First-principles data

* LiVS3 in Cm, no. 8: optB88-vdW hole effective mass (harmonic mean over directions) 1.540 m0, G_H 8.57 GPa, Young's modulus (Voigt–Reuss–Hill average) 23.18 GPa, Poisson's ratio (Voigt–Reuss–Hill average) 0.352, speed of sound (longitudinal, polycrystalline) 4.000 km/s
* BaSrPd2Ge6 in Amm2: WC density of states within about 0.4 eV of the Fermi energy 0.339 states/eV per atom
* Mg3YAu4 in P4/mmm, no. 123, on the lattice of Mg3YPd4: hybrid DFT (HSE06) theoretical electronic band gap 0.00 eV
* Be2CuAlS4 in I-42m, no. 121: DFT-PBEsol volume 16.1 A^3/atom
* LaCuSi in P6_3/mmc, no. 194, -1.5% uniaxial strain along [11-20]: DFT (r2SCAN) strain averaged over the two transverse directions 0.442 %
* ZrNi2P2 in I4/mmm, no. 139: HSE12s volume 12.7 A^3/atom
* VMn2 in I4/mmm, no. 139: hybrid DFT (HSE06) volume 11.2 A^3/atom
* Li2InAlTe4 in I-4, no. 82: hybrid DFT (HSE06) highest phonon frequency at q = 0 for the cell used in the calculation 326.9 cm^-1
* Mg3Sc4Zr in P4/mmm: MS-B86bl volume 24.1 A^3/atom
* NiSi2 in Fm-3m, +3% uniaxial strain along [110]: DFT (r2SCAN) bulk resistivity at room temperature 11.6 μΩ·cm [experiment: unstrained NiSi2 (Fm-3m): resistivity 50 μΩ cm (approximate)]
* Ta2V4C3N3 in P3m1, no. 156: DFT (r2SCAN) phonon-limited basal-plane resistivity at room temperature 54.86 μΩ·cm, phonon resistivity ρ_ph parallel to c at room temperature 118.8 μΩ·cm, electron-phonon coupling constant λ 0.832, electronic mean free path ℓ at room temperature 2.024 nm
* ordered AlP0.6As0.4 in Cm, no. 8: DFT (r2SCAN) hole effective mass (harmonic mean over directions) 0.362 m0
* Ag2BrCl in Cmmm, on the lattice of Na2BrCl: DFT-PBEsol (remark: doubtful) ε(0) 12.0
* AgHg2InS4 in I-42m, +2% uniaxial strain along [001]: r²SCANh theoretical smallest valence-to-conduction band gap at the same k-point 0.868 eV, strain energy per atom 0.772 meV/atom, tension-positive uniaxial stress 0.506 GPa
* AgGa5Te8 in P-42m, no. 111: PET-OMat-S (machine-learned potential) G_H 14.94 GPa, Young's modulus (Voigt–Reuss–Hill average) 37.74 GPa, elastic tensor component C11 41.11 GPa, elastic tensor component C12 23.83 GPa, elastic tensor component C13 17.64 GPa, elastic tensor component C33 39.19 GPa
* K2RbLaI6 in R3: DFT (r2SCAN) frequency of the lowest Γ-point optical mode (negative values denote imaginary frequencies) 24.57 cm^-1